Relaxed structures from a DFT study of interstitial Be at the 30° Shockley partial in Si (Fd-3m)

They can include metastable forms and reference structures, such as a clean host or a free molecule. Learned potentials proposed many of the starting structures, and made any amorphous part.

The defect in the dipole's cell (BeSi576), relaxed in r2SCAN:
577
Lattice="20.5541 -18.8822 0.9265 19.5229 18.8822 -0.7957 0 0 15.3992" pbc="T T T"
Si 11.996 9.032 -0.313
Si 27.569 9.822 -0.269
Si 25.383 6.669 -0.181
Si 25.364 9.018 -0.186
Si 14.238 9.806 -0.192
Si 14.273 12.171 -0.161
Si 16.55 3.532 -0.086
Si 23.226 3.529 -0.078
Si 16.5 5.888 -0.149
Si 23.173 5.882 -0.128
Si 18.726 6.667 -0.123
Si 18.709 9.024 -0.134
Si 20.932 9.807 -0.133
Si 20.942 12.164 -0.1
Si 23.161 12.95 -0.129
Si 16.513 12.951 -0.101
Si 23.195 15.306 -0.062
Si 21.018 2.74 -0.05
Si 16.592 15.309 -0.012
Si 18.823 16.105 0.002
Si 12.378 -0.411 0.14
Si 18.915 -0.398 0.078
Si 14.55 0.39 0.067
Si 21.12 0.386 0.056
Si 25.77 -2.747 0.231
Si 12.421 -2.779 0.265
Si 28.091 -6.664 0.406
Si 10.289 -6.036 0.434
Si 10.283 -3.727 0.436
Si 30.33 -5.862 0.535
Si 30.339 -3.485 0.477
Si 8.049 -6.728 0.554
Si 5.878 -2.772 0.672
Si 32.601 -2.726 0.846
Si 5.951 -0.39 0.849
Si 3.786 0.41 0.942
Si 39.554 -0.408 1.073
Si 37.362 0.396 1.128
Si 4.064 2.765 1.163
Si 6.332 3.531 1.244
Si 32.81 -0.386 1.29
Si 6.378 5.896 1.319
Si 33.114 3.608 1.434
Si 33.133 5.946 1.478
Si 8.627 6.648 1.52
Si 30.907 2.867 1.645
Si 28.702 6.709 1.598
Si 28.69 9.049 1.625
Si 10.883 9.83 1.592
Si 9.185 -0.624 1.718
Si 10.949 2.696 1.681
Si 13.137 5.88 1.684
Si 26.506 5.892 1.73
Si 15.361 9.026 1.745
Si 24.255 9.8 1.748
Si 24.348 2.742 1.846
Si 13.174 3.517 1.763
Si 26.547 3.537 1.778
Si 19.842 5.881 1.811
Si 15.369 6.665 1.763
Si 22.059 6.665 1.797
Si 22.039 9.018 1.788
Si 17.593 9.807 1.79
Si 24.256 12.149 1.777
Si 17.615 12.166 1.824
Si 19.843 12.952 1.837
Si 24.469 0.388 1.937
Si 17.678 2.744 1.861
Si 19.895 3.526 1.865
Si 19.902 15.308 1.917
Si 22.123 16.107 1.893
Si 15.595 -0.399 2.04
Si 22.266 -0.401 1.975
Si 28.836 -0.392 1.953
Si 11.245 0.369 2.037
Si 17.8 0.391 2
Si 17.966 -16.117 2.098
Si 20.191 -15.319 2.08
Si 20.18 -3.536 2.106
Si 15.723 -2.754 2.125
Si 22.399 -2.753 2.108
Si 20.24 -12.962 2.15
Si 15.822 -12.158 2.203
Si 22.47 -12.178 2.167
Si 15.822 -9.809 2.228
Si 22.487 -9.818 2.196
Si 18.038 -9.026 2.191
Si 24.72 -9.04 2.243
Si 18.016 -6.673 2.177
Si 24.71 -6.678 2.22
Si 13.57 -5.907 2.241
Si 20.233 -5.89 2.166
Si 13.525 -3.553 2.191
Si 26.904 -3.53 2.206
Si 11.388 -9.068 2.345
Si 26.942 -5.891 2.3
Si 9.169 -2.884 2.328
Si 29.13 -2.717 2.311
Si 30.889 0.611 2.268
Si 29.204 -9.852 2.405
Si 11.375 -6.729 2.369
Si 31.465 -6.676 2.484
Si 6.943 -5.955 2.498
Si 6.961 -3.616 2.547
Si 33.709 -5.91 2.676
Si 7.254 0.366 2.699
Si 33.756 -3.545 2.751
Si 36.022 -2.777 2.833
Si 2.719 -0.406 2.863
Si 0.529 0.4 2.916
Si 36.291 -0.422 3.045
Si 34.125 0.378 3.129
Si 7.477 2.707 3.152
Si 34.2 2.76 3.306
Si 32.027 6.717 3.421
Si 9.748 3.433 3.538
Si 29.79 3.716 3.531
Si 9.754 5.824 3.48
Si 29.787 6.025 3.537
Si 11.997 9.022 3.543
Si 11.99 6.644 3.584
Si 27.582 9.812 3.577
Si 14.317 2.737 3.73
Si 27.652 2.767 3.705
Si 16.495 5.882 3.703
Si 23.181 5.884 3.718
Si 18.722 6.665 3.729
Si 25.392 6.674 3.663
Si 18.709 9.022 3.716
Si 25.369 9.024 3.661
Si 14.234 9.81 3.658
Si 20.933 9.807 3.718
Si 14.259 12.179 3.687
Si 20.949 12.165 3.75
Si 23.171 12.952 3.719
Si 27.693 0.4 3.836
Si 21.023 2.742 3.797
Si 16.543 3.525 3.768
Si 23.231 3.53 3.767
Si 16.5 12.952 3.751
Si 16.552 15.311 3.833
Si 23.22 15.309 3.788
Si 18.951 -0.396 3.917
Si 25.52 -0.399 3.907
Si 14.438 0.387 3.949
Si 21.153 0.39 3.895
Si 18.792 16.105 3.85
Si 21.277 -16.115 3.998
Si 16.883 -15.315 4.044
Si 23.519 -15.32 4.023
Si 16.846 -3.539 4.048
Si 19.052 -2.749 4.019
Si 12.225 -0.428 4.047
Si 16.918 -12.959 4.11
Si 23.576 -12.961 4.096
Si 19.137 -12.172 4.084
Si 19.145 -9.815 4.113
Si 21.369 -9.033 4.117
Si 21.349 -6.677 4.101
Si 16.902 -5.892 4.103
Si 23.575 -5.898 4.128
Si 23.521 -3.542 4.057
Si 12.415 -2.774 4.122
Si 25.741 -2.747 4.091
Si 25.819 -12.186 4.161
Si 12.509 -9.834 4.242
Si 25.845 -9.819 4.183
Si 14.714 -9.029 4.162
Si 14.693 -6.68 4.154
Si 28.085 -9.04 4.3
Si 28.094 -6.66 4.252
Si 10.246 -5.915 4.291
Si 10.225 -3.554 4.3
Si 30.35 -3.455 4.292
Si 8.046 -6.724 4.404
Si 30.334 -5.844 4.358
Si 5.922 -2.792 4.518
Si 6.131 -0.429 4.64
Si 32.634 -2.738 4.67
Si 3.922 0.392 4.75
Si 30.935 0.613 4.722
Si 32.987 -0.406 5.025
Si 39.497 -0.408 4.96
Si 37.306 0.395 5.024
Si 4.083 2.756 5.004
Si 6.346 3.52 5.078
Si 33.134 3.613 5.249
Si 6.386 5.889 5.161
Si 33.141 5.95 5.32
Si 30.932 2.869 5.361
Si 8.631 6.647 5.365
Si 10.876 9.841 5.436
Si 10.922 2.681 5.547
Si 13.127 5.869 5.541
Si 28.691 6.733 5.493
Si 28.686 9.066 5.498
Si 13.158 3.501 5.62
Si 26.536 3.55 5.626
Si 26.497 5.902 5.586
Si 15.362 6.659 5.613
Si 22.062 6.664 5.644
Si 15.358 9.022 5.592
Si 22.04 9.016 5.637
Si 17.591 9.804 5.639
Si 24.255 9.798 5.597
Si 24.252 12.146 5.631
Si 28.983 -0.354 5.689
Si 17.684 2.745 5.709
Si 24.339 2.749 5.7
Si 19.9 3.527 5.713
Si 19.846 5.881 5.658
Si 17.614 12.164 5.67
Si 19.843 12.952 5.683
Si 22.122 16.108 5.731
Si 15.631 -0.4 5.847
Si 22.24 -0.401 5.849
Si 17.827 0.393 5.824
Si 24.434 0.397 5.822
Si 19.893 15.31 5.756
Si 20.183 -15.318 5.936
Si 17.956 -16.117 5.954
Si 20.236 -12.96 6.003
Si 15.827 -12.154 6.048
Si 22.466 -12.173 6.02
Si 22.487 -9.813 6.046
Si 18.039 -9.025 6.042
Si 18.013 -6.673 6.031
Si 20.229 -5.891 6.019
Si 13.534 -3.555 6.04
Si 20.165 -3.537 5.957
Si 15.731 -2.754 5.967
Si 22.377 -2.754 5.957
Si 11.089 0.349 5.988
Si 15.823 -9.806 6.078
Si 24.721 -9.033 6.094
Si 24.713 -6.67 6.069
Si 13.577 -5.907 6.084
Si 26.947 -5.878 6.144
Si 26.91 -3.509 6.051
Si 29.146 -2.687 6.124
Si 11.388 -9.066 6.171
Si 11.38 -6.73 6.171
Si 29.202 -9.852 6.253
Si 31.446 -6.659 6.327
Si 9.146 -2.874 6.307
Si 6.939 -5.961 6.355
Si 6.947 -3.623 6.428
Si 33.693 -5.903 6.53
Si 33.73 -3.536 6.617
Si 35.993 -2.769 6.691
Si 2.774 -0.404 6.663
Si 0.58 0.398 6.73
Si 7.091 0.395 6.653
Si 36.163 -0.405 6.935
Si 9.141 -0.621 6.962
Si 33.962 0.418 7.025
Si 7.448 2.726 7.023
Si 34.161 2.781 7.158
Si 29.835 3.573 7.346
Si 9.746 5.833 7.334
Si 32.03 6.718 7.266
Si 9.733 3.444 7.394
Si 29.824 5.925 7.37
Si 11.983 6.655 7.435
Si 11.992 9.038 7.391
Si 27.569 9.823 7.434
Si 27.653 2.774 7.542
Si 25.382 6.675 7.516
Si 25.363 9.023 7.512
Si 14.234 9.809 7.504
Si 14.26 12.176 7.529
Si 27.834 0.428 7.619
Si 14.331 2.736 7.576
Si 16.551 3.532 7.615
Si 23.225 3.533 7.621
Si 16.501 5.888 7.552
Si 23.173 5.885 7.571
Si 18.727 6.667 7.578
Si 18.709 9.023 7.566
Si 20.933 9.806 7.567
Si 20.942 12.163 7.6
Si 23.162 12.949 7.571
Si 16.501 12.953 7.595
Si 23.196 15.305 7.639
Si 25.623 -0.387 7.718
Si 21.019 2.741 7.65
Si 16.549 15.312 7.678
Si 18.795 16.106 7.696
Si 21.288 -16.116 7.841
Si 12.379 -0.411 7.841
Si 18.915 -0.397 7.78
Si 14.551 0.389 7.768
Si 21.12 0.388 7.759
Si 16.863 -15.318 7.897
Si 23.529 -15.323 7.863
Si 23.581 -12.963 7.94
Si 19.132 -12.174 7.936
Si 16.839 -3.536 7.902
Si 23.51 -3.535 7.895
Si 19.046 -2.75 7.874
Si 25.725 -2.738 7.921
Si 16.91 -12.96 7.961
Si 25.824 -12.192 8.006
Si 19.146 -9.816 7.963
Si 25.845 -9.823 8.03
Si 14.708 -9.032 8.013
Si 21.37 -9.032 7.968
Si 14.683 -6.682 8.007
Si 21.353 -6.674 7.95
Si 16.894 -5.89 7.956
Si 23.578 -5.892 7.976
Si 12.424 -2.778 7.965
Si 12.495 -9.818 8.092
Si 28.083 -9.039 8.148
Si 28.085 -6.658 8.101
Si 10.29 -6.035 8.135
Si 10.286 -3.727 8.137
Si 30.311 -3.447 8.124
Si 30.319 -5.835 8.209
Si 8.051 -6.727 8.256
Si 5.879 -2.773 8.373
Si 32.577 -2.721 8.531
Si 5.951 -0.392 8.551
Si 3.787 0.411 8.645
Si 39.542 -0.408 8.777
Si 37.347 0.394 8.834
Si 32.827 -0.382 8.946
Si 4.064 2.766 8.864
Si 6.333 3.533 8.944
Si 6.378 5.898 9.02
Si 33.114 3.609 9.121
Si 33.135 5.948 9.172
Si 8.627 6.653 9.22
Si 30.895 2.903 9.303
Si 28.702 6.715 9.305
Si 28.691 9.053 9.331
Si 10.872 9.854 9.289
Si 9.186 -0.624 9.418
Si 10.95 2.696 9.381
Si 13.137 5.882 9.383
Si 26.503 5.904 9.429
Si 15.359 9.03 9.442
Si 24.256 9.799 9.45
Si 24.349 2.751 9.544
Si 13.174 3.518 9.463
Si 26.545 3.555 9.473
Si 19.844 5.881 9.511
Si 15.368 6.668 9.461
Si 22.061 6.665 9.498
Si 22.04 9.017 9.488
Si 17.592 9.809 9.488
Si 24.256 12.148 9.477
Si 17.61 12.168 9.52
Si 19.839 12.953 9.534
Si 28.821 -0.377 9.612
Si 24.484 0.399 9.635
Si 17.68 2.744 9.562
Si 19.897 3.526 9.566
Si 19.889 15.31 9.608
Si 22.114 16.107 9.587
Si 15.597 -0.4 9.741
Si 22.278 -0.398 9.675
Si 11.246 0.369 9.737
Si 17.802 0.391 9.702
Si 17.962 -16.118 9.795
Si 20.188 -15.32 9.779
Si 20.175 -3.533 9.808
Si 15.725 -2.754 9.827
Si 22.391 -2.751 9.809
Si 30.889 0.639 9.832
Si 20.239 -12.963 9.85
Si 15.823 -12.156 9.901
Si 22.469 -12.178 9.867
Si 15.823 -9.807 9.927
Si 22.486 -9.818 9.896
Si 18.039 -9.025 9.891
Si 24.718 -9.038 9.943
Si 18.017 -6.672 9.878
Si 24.707 -6.677 9.919
Si 13.572 -5.906 9.942
Si 20.234 -5.888 9.868
Si 13.528 -3.552 9.892
Si 26.853 -3.529 9.877
Si 29.059 -2.716 9.942
Si 11.389 -9.066 10.047
Si 26.936 -5.887 9.996
Si 9.171 -2.884 10.028
Si 29.201 -9.845 10.104
Si 11.377 -6.728 10.07
Si 31.445 -6.64 10.178
Si 6.944 -5.957 10.2
Si 6.963 -3.618 10.248
Si 33.7 -5.91 10.373
Si 33.714 -3.545 10.447
Si 7.256 0.367 10.399
Si 35.992 -2.776 10.54
Si 2.715 -0.405 10.563
Si 0.524 0.4 10.617
Si 36.257 -0.419 10.752
Si 34.081 0.378 10.821
Si 7.478 2.708 10.852
Si 34.191 2.758 10.998
Si 32.031 6.713 11.119
Si 9.748 3.436 11.237
Si 29.8 3.703 11.228
Si 9.754 5.828 11.178
Si 29.794 6.014 11.24
Si 11.994 9.035 11.238
Si 11.989 6.653 11.281
Si 27.583 9.809 11.283
Si 14.318 2.737 11.429
Si 27.65 2.781 11.395
Si 16.495 5.884 11.402
Si 23.182 5.883 11.42
Si 18.722 6.665 11.428
Si 25.394 6.673 11.367
Si 18.708 9.023 11.414
Si 25.37 9.023 11.364
Si 14.233 9.815 11.355
Si 20.932 9.807 11.417
Si 14.258 12.184 11.386
Si 20.947 12.165 11.447
Si 16.5 12.954 11.45
Si 23.17 12.951 11.418
Si 27.718 0.422 11.52
Si 21.027 2.742 11.498
Si 16.544 3.526 11.467
Si 23.235 3.53 11.469
Si 16.549 15.312 11.531
Si 23.217 15.309 11.482
Si 18.788 16.107 11.546
Si 18.956 -0.396 11.617
Si 25.541 -0.385 11.606
Si 14.438 0.387 11.648
Si 21.161 0.389 11.596
Si 21.275 -16.114 11.697
Si 16.877 -15.318 11.74
Si 23.519 -15.317 11.722
Si 19.056 -2.749 11.724
Si 12.226 -0.428 11.747
Si 16.915 -12.96 11.808
Si 23.579 -12.957 11.795
Si 19.135 -12.173 11.784
Si 19.146 -9.815 11.813
Si 21.37 -9.031 11.817
Si 21.353 -6.674 11.802
Si 16.903 -5.892 11.804
Si 23.579 -5.892 11.829
Si 16.849 -3.539 11.751
Si 23.521 -3.536 11.755
Si 12.415 -2.774 11.823
Si 25.737 -2.732 11.778
Si 25.822 -12.178 11.861
Si 12.51 -9.837 11.942
Si 25.851 -9.807 11.882
Si 14.714 -9.03 11.863
Si 14.694 -6.681 11.855
Si 28.104 -6.63 11.949
Si 30.267 -3.392 11.904
Si 28.094 -9.019 11.999
Si 10.246 -5.916 11.992
Si 10.226 -3.554 12
Si 8.047 -6.727 12.107
Si 30.349 -5.799 12.078
Si 5.919 -2.791 12.214
Si 30.926 0.613 12.236
Si 6.131 -0.429 12.337
Si 32.694 -2.767 12.447
Si 3.924 0.393 12.447
Si 39.485 -0.407 12.659
Si 37.288 0.396 12.727
Si 4.084 2.758 12.703
Si 32.984 -0.417 12.772
Si 6.347 3.523 12.777
Si 33.135 3.598 12.949
Si 6.388 5.893 12.86
Be 30.903 -1.484 12.969
Si 33.137 5.94 13.021
Si 30.938 2.828 13.063
Si 8.634 6.653 13.063
Si 10.881 9.852 13.135
Si 10.922 2.682 13.245
Si 13.127 5.871 13.236
Si 28.699 6.714 13.2
Si 28.69 9.053 13.202
Si 13.158 3.503 13.316
Si 26.542 3.54 13.33
Si 26.501 5.894 13.29
Si 15.362 6.661 13.311
Si 22.062 6.663 13.344
Si 15.358 9.024 13.29
Si 22.039 9.016 13.337
Si 17.592 9.804 13.337
Si 24.254 9.797 13.299
Si 24.251 12.145 13.331
Si 28.979 -0.333 13.407
Si 17.684 2.745 13.408
Si 24.343 2.746 13.403
Si 19.9 3.527 13.412
Si 19.845 5.882 13.357
Si 17.616 12.164 13.368
Si 19.845 12.952 13.38
Si 22.125 16.108 13.426
Si 15.631 -0.4 13.545
Si 22.251 -0.401 13.55
Si 17.828 0.393 13.522
Si 24.448 0.394 13.525
Si 19.897 15.31 13.45
Si 20.179 -15.318 13.635
Si 17.949 -16.117 13.653
Si 20.236 -12.96 13.702
Si 15.824 -12.161 13.748
Si 22.467 -12.17 13.72
Si 22.491 -9.81 13.746
Si 18.038 -9.027 13.742
Si 18.014 -6.674 13.732
Si 20.231 -5.891 13.72
Si 13.533 -3.556 13.74
Si 20.175 -3.536 13.661
Si 26.926 -3.498 13.725
Si 15.73 -2.754 13.668
Si 22.391 -2.754 13.665
Si 11.088 0.349 13.687
Si 15.822 -9.81 13.778
Si 24.726 -9.026 13.794
Si 24.724 -6.66 13.77
Si 13.576 -5.909 13.784
Si 11.389 -9.07 13.871
Si 11.38 -6.733 13.871
Si 26.963 -5.87 13.851
Si 29.189 -2.704 13.902
Si 29.207 -9.844 13.951
Si 31.464 -6.644 14.041
Si 9.143 -2.873 14.006
Si 6.937 -5.959 14.054
Si 6.944 -3.622 14.126
Si 33.715 -5.905 14.244
Si 33.795 -3.543 14.368
Si 36.037 -2.769 14.413
Si 2.775 -0.404 14.357
Si 0.581 0.399 14.423
Si 7.091 0.396 14.351
Si 36.154 -0.403 14.645
Si 9.141 -0.62 14.661
Si 7.448 2.727 14.721
Si 33.943 0.424 14.772
Si 34.161 2.786 14.868
Si 9.747 5.834 15.031
Si 32.029 6.709 14.968
Si 9.732 3.445 15.092
Si 29.848 3.519 15.068
Si 29.833 5.888 15.074
Si 11.986 6.652 15.131
Si 27.657 2.747 15.248
Si 14.33 2.737 15.274
Si 25.621 -0.399 15.43
Si 27.836 0.398 15.356
Si 21.287 -16.115 15.539
Si 16.864 -15.318 15.6
Si 23.528 -15.323 15.561
Si 23.582 -12.963 15.638
Si 19.132 -12.173 15.636
Si 21.357 -6.674 15.649
Si 16.84 -3.538 15.602
Si 23.54 -3.536 15.602
Si 19.048 -2.751 15.574
Si 16.91 -12.96 15.662
Si 25.824 -12.192 15.705
Si 19.147 -9.816 15.662
Si 25.847 -9.823 15.729
Si 14.707 -9.036 15.713
Si 21.371 -9.031 15.667
Si 14.682 -6.685 15.707
Si 16.892 -5.892 15.655
Si 23.584 -5.892 15.677
Si 12.493 -9.825 15.791
Si 28.085 -9.042 15.849
